Simulation summary

Crystal, Symmetry, System, Functional, Maximum dynamically screened moment of a d shell in the paramagnetic state [Bohr magnetons], Largest instantaneous d-shell magnetic moment [Bohr magnetons]
Mn₂La₂O₅, Pbam, lattice fixed to that of La₂Cu₂O₅, PBEsol+DMFT, 4.553, 4.605